Calculated properties

[r2SCAN+rVV10] Ag single atom on defective free-standing 1H-MoSe₂ monolayer with a four-atom vacancy (1 Mo + 3 neighbouring Se) cut from the upper side, where it lands from above (remark: this method missed its lab check): Δz from the sheet mid-plane (positive upward) = 1.52 Å
[rev-vdW-DF2] one Ag atom on substrate-free monolayer 1H-TaS₂ with an isolated O_S point defect in the top S sublayer, at the transition state for passing through: Δz from the sheet mid-plane (positive upward) = -0.06 Å, QB(Ag) = 0.24 e, Hirshfeld magnetic moment of Ag = 0.00 Bohr magnetons, total magnetisation = 0 Bohr magnetons, distance of closest approach between Ag and S atoms = 2.43 Å, distance of closest approach between Ag and Ta atoms = 2.73 Å
[r2SCAN+rVV10] one gold atom on an unsupported 1H-phase WS₂ monolayer with one sulfur vacancy on the upper side, at the transition state for passing through: Δz from the sheet mid-plane (positive upward) = -0.19 Å, QB(Au) = -0.42 e, Hirshfeld magnetic moment of Au = 0.05 Bohr magnetons, total magnetisation = 1 Bohr magnetons, distance of closest approach between Au and S atoms = 2.41 Å, distance of closest approach between Au and W atoms = 2.44 Å
[r2SCAN+rVV10] Ga single atom on suspended monolayer h-BN with a single V_N defect, where it lands from below (remark: this method missed its lab check): Δz from the sheet mid-plane (positive upward) = -1.87 Å
[r2SCAN+rVV10] single S atom on freestanding 1L h-BN with one V_N defect, the relaxed defect's two sides differ, and one is called the upper, at the transition state for passing through: height above the sheet's mid-plane = 0.04 Å, Bader effective charge of S = -1.49 e, magnetic moment in the PAW sphere of S = 0.00 μB, minimum S(guest)–B(sheet) distance = 1.72 Å, maximum atomic displacement Δr_max within the membrane = 1.09 Å, distortion energy of the sheet = 2.51 eV
[r2SCAN+rVV10] one Sb atom on free-standing monolayer h-BN with a single N vacancy, where it lands from above (remark: this method missed its lab check): Δz from the sheet mid-plane (positive upward) = 1.84 Å
[r2SCAN+rVV10] Fe adatom on free-standing single-layer hexagonal BN with an SW defect, where it lands from below (remark: this method missed its lab check; the atom heals the defect): Δz from the sheet mid-plane (positive upward) = -1.87 Å
[r2SCAN+rVV10] one indium atom on an unsupported 1H-phase MoTe₂ monolayer with one tellurium vacancy on the upper side, at the transition state for passing through: Δz from the sheet mid-plane (positive upward) = -1.55 Å, QB(In) = 0.32 e, Hirshfeld magnetic moment of In = 0.01 Bohr magnetons, total magnetisation = 1 Bohr magnetons, distance of closest approach between In and Mo atoms = 2.56 Å, distance of closest approach between In and Te atoms = 2.59 Å